Computed values

Task: estimate the HSE06 result for rhombohedral CaZnO2 (space group R-3m, No. 166) (with the lattice vectors of SrZnO2).
Answer: mean distance to the closest neighbouring atom 1.968 Å and mean Ca-site bond distance (CN = 6) 2.524 Å

Q: What does r²SCAN give for cubic CoPdAs (space group F-43m, No. 216) (with the lattice vectors of RuPdAs)?
A: The mean distance to the closest neighbouring atom is 2.488 Å and the mean Co-site bond distance (CN = 4) is 2.488 Å.

Q: What does r²SCAN give for trigonal TaNbSi2C4 (space group P3m1, No. 156) ((10-10) biaxial strain, ε∥ = -4.5%, ε⊥ = 0)?
A: The mean distance to the closest neighbouring atom is 1.888 Å, the distance from silicon to the closest atom in its first coordination shell is 1.843 Å and the distance from Si to its farthest first-shell neighbor is 1.900 Å.

Task: estimate the r²SCAN result for SrCa2Cu (space group P4mm) (on the lattice of SrCa2Au).
Answer: mean distance to the closest neighbouring atom 3.335 Å and mean Cu-site bond distance (CN = 8) 3.209 Å

Task: estimate the r²SCAN result for tetragonal ordered Ga0.4Al0.6N (space group I4/mmm, No. 139) (under +3.6% shear between [110] and [001]).
Answer: mean distance to the closest neighbouring atom 2.035 Å, distance from gallium to the closest atom in its first coordination shell 2.058 Å and distance from Ga to its farthest first-shell neighbor 2.082 Å

Task: estimate the r²SCAN result for InAl3P2Sb2 (space group Cm) (on the lattice of GaAl3P2Sb2).
Answer: mean distance to the closest neighbouring atom 2.429 Å and mean In-site bond distance (CN = 4) 2.632 Å

Task: estimate the r²SCAN result for hexagonal YNi2Al (space group P6_3/mmc, No. 194) (with the lattice vectors of ScNi2Al).
Answer: mean distance to the closest neighbouring atom 2.469 Å and mean Y-site bond distance (CN = 8) 2.706 Å

Q: What does r²SCAN give for hexagonal CoSi2Al6 (space group P-62m, No. 189) (with the lattice vectors of CoGa2Al6)?
A: The mean distance to the closest neighbouring atom is 2.514 Å and the mean Si-site bond distance (CN = 9) is 2.712 Å.